Calculations on body-centered cubic gold with PW91 yield a density of states N(E) averaged over approximately EF ± 0.4 eV of 0.287 states/eV per atom.